Computed values

We ran r²SCAN on Sc2Co2Zn in C2/c, No. 15 and found that its average net Bader charge per Sc atom is 1.48 e, its average net Bader charge per Co atom is -1.19 e and its average net Bader charge per Zn atom is -0.57 e.
When TiPdAuZn in F-43m is calculated with r²SCAN, the average net Bader charge per Ti atom is 1.56 e, the average net Bader charge per Pd atom is -0.81 e, the average net Bader charge per Au atom is -1.13 e and the average net Bader charge per Zn atom is 0.38 e.
When C11H11FN2O in P2_1, No. 4 is calculated with r2SCAN+rVV10, the average net Bader charge per C atom is 0.28 e, the average net Bader charge per H atom is 0.13 e, the average net Bader charge per O atom is -1.20 e, the average net Bader charge per N atom is -1.32 e and the average net Bader charge per F atom is -0.70 e.
When SnIrSe4 in C2/m, No. 12 is calculated with r2SCAN+rVV10, the average net Bader charge per Sn atom is 1.25 e, the average net Bader charge per Ir atom is 0.29 e and the average net Bader charge per Se atom is -0.38 e.
When La3Y2ScTe6 in C2/m, No. 12 is calculated with r2SCAN+rVV10, the average net Bader charge per La atom is 1.43 e, the average net Bader charge per Y atom is 1.66 e, the average net Bader charge per Sc atom is 1.54 e and the average net Bader charge per Te atom is -1.53 e.
We ran r²SCAN on YRhSb in Pnma, No. 62 and found that its average net Bader charge per Y atom is 1.70 e, its average net Bader charge per Rh atom is -1.17 e and its average net Bader charge per Sb atom is -0.53 e.
When BaFeGe2 in C2/m, No. 12 is calculated with r²SCAN, the average net Bader charge per Ba atom is 1.22 e, the average net Bader charge per Fe atom is 0.22 e and the average net Bader charge per Ge atom is -0.72 e.
When C18H20N2 in P2_1/c, No. 14 is calculated with r2SCAN+rVV10, the average net Bader charge per C atom is 0.09 e, the average net Bader charge per H atom is 0.05 e and the average net Bader charge per N atom is -1.26 e.
When CuAu2Zn in I4/mmm, No. 139 is calculated with r²SCAN, the average net Bader charge per Cu atom is 0.35 e, the average net Bader charge per Au atom is -0.50 e and the average net Bader charge per Zn atom is 0.66 e.
We ran r²SCAN on U2RhSi3 in P6/mmm, No. 191 and found that its average net Bader charge per U atom is 1.53 e, its average net Bader charge per Rh atom is -1.35 e and its average net Bader charge per Si atom is -0.57 e.
We ran r²SCAN on SrPtCu2 in R3m and found that its average net Bader charge per Sr atom is 1.40 e, its average net Bader charge per Pt atom is -1.19 e and its average net Bader charge per Cu atom is -0.11 e.
When C5H8AgBrN2 in C2/c, No. 15 is calculated with r2SCAN+rVV10, the average net Bader charge per Ag atom is 0.48 e, the average net Bader charge per C atom is 0.44 e, the average net Bader charge per N atom is -1.31 e, the average net Bader charge per H atom is 0.06 e and the average net Bader charge per Br atom is -0.55 e.
When CuCoGaO4 in Imma, No. 74 is calculated with r2SCAN+U, the average net Bader charge per Cu atom is 1.40 e, the average net Bader charge per Co atom is 1.41 e, the average net Bader charge per Ga atom is 2.00 e and the average net Bader charge per O atom is -1.20 e.
We ran r2SCAN+U on ferric arsenate in I-4, No. 82 and found that its average net Bader charge per Fe atom is 1.94 e, its average net Bader charge per As atom is 2.89 e and its average net Bader charge per O atom is -1.21 e.
When La2PH3 in P-3m1 is calculated with r²SCAN, the average net Bader charge per La atom is 1.78 e, the average net Bader charge per P atom is -1.63 e and the average net Bader charge per H atom is -0.64 e.
We ran r²SCAN on Y2Rh3Zn in R-3m, No. 166 and found that its average net Bader charge per Y atom is 1.59 e, its average net Bader charge per Rh atom is -1.07 e and its average net Bader charge per Zn atom is 0.03 e.